First-principles data

We ran r2SCAN on a neutral Hg vacancy (next to 4 Te) in HgZn2SeTe2 (P3m1) (36-atom cell, from the pure elements) and found that its E_f is 1.14 eV.

When intermetallic HfRuGa (P-62m) is calculated with r2SCAN, the calculated E_gap is 0.00 eV.

We ran rVV10 on W2S3Te (C2/m) and found that its heat of formation is -0.64 eV/atom.

When phosphorus substituting for carbon (P_C) in HfZrCN (I-4m2) (1 out of 8) is calculated with r2SCAN, the DOS within ~0.4 eV of EF is 0.244 states/eV per atom.

When ZrMnGe (I4/mmm) is calculated with PBEsol (remark: without LO-TO splitting), the maximum zone-center phonon frequency (no LO-TO splitting) is 301 cm-1.

When the lanthanum cobalt carbide LaCoC2 (Amm2) is calculated with PBEsol, the heat of formation is -0.32 eV/atom.

When intermetallic CaYIr (F-43m) is calculated with N12-SX, the calculated E_gap is 0.00 eV.

When the (001) facet of intermetallic CoAl12 (Im-3) (7.4 Å thick layer) is calculated with HSE06 (remark: doubtful: the k-mesh, or the interpolation on it, may be too coarse), the DOS within ~0.2 eV of EF is 0.388 states/eV per atom.